CO2/hydroxylated wz-ZnO(0001) with a bridging OH coverage of 5.6 nm⁻², coverage 0.92 per nm², intact
functional: r²SCAN+rVV10
remark: not checked against measurements; the slab has an unscreened polarization field; a bond of the surface opens
adsorption energy (negative if bound): -1.61 eV

Ir(C2H4)2(O2C5H7) adsorbed on CH3-precovered Ir(111) at 6.2 CH3 nm⁻², 1.61 nm² cell, acac: acetylacetonate
functional: r²SCAN+rVV10//rev-vdW-DF2
remark: the same calculation in rev-vdW-DF2 missed its lab check on clean surfaces
adsorption energy (negative if bound): -0.86 eV

Ni(EtCp)2 adsorbed on Ni/Si-terminated NiSi(111) precovered with 2.6 H per nm², 1.54 nm² cell
functional: RPBE//rev-vdW-DF2
remark: the same calculation in rev-vdW-DF2 missed its lab check on clean surfaces
adsorption energy (negative if bound): -0.18 eV
change in adsorption energy from the clean surface (positive if weaker): 0.41 eV

O2/GaN(10-10) with Ga–F capping on every top Ga and N–H capping on every top N, coverage 1.01 per nm², intact
functional: r²SCAN+rVV10
remark: not checked against measurements; at best metastable, as a reacted form is lower in r2SCAN+rVV10
adsorption energy (negative if bound): -0.20 eV

NH3* on F-precovered Rh(111), 11.9 F nm⁻², 1.01 nm² cell
functional: rev-vdW-DF2
remark: this method missed its lab check on clean surfaces
adsorption energy (negative if bound): -2.35 eV
change in adsorption energy from the clean surface (positive if weaker): -1.22 eV

HCl* on Si-terminated tetragonal WSi2(112) with O* preadsorbed at 7.2 nm⁻², 1.24 nm² cell
functional: rev-vdW-DF2
remark: this method missed its lab check on clean surfaces; the surface itself rearranges; the layer rearranges into a lower form than its reference; the layer has a lower arrangement that the search missed; the search may have missed a lower arrangement of the layer; may include a further rebuilding of the surface
adsorption energy (negative if bound): -0.20 eV
change in adsorption energy from the clean surface (positive if weaker): 0.07 eV

EtSH adsorbed on fluorinated anatase TiO2(001), with 4.7 terminal F per nm², coverage 0.78 per nm², intact
functional: ωB97M-V//r²SCAN+rVV10
remark: not checked against measurements; the real surface's reconstruction is left out
adsorption energy (negative if bound): -0.89 eV

Ru(CH2CHCHCH2)(CO)3 adsorbed on Ru(0001) precovered with 7.5 NH per nm², 1.59 nm² cell
functional: optB88-vdW//rev-vdW-DF2
remark: the same calculation in rev-vdW-DF2 missed its lab check on clean surfaces; a ligand is bound by another atom than usual; the layer has a lower arrangement that the search missed
adsorption energy (negative if bound): -2.68 eV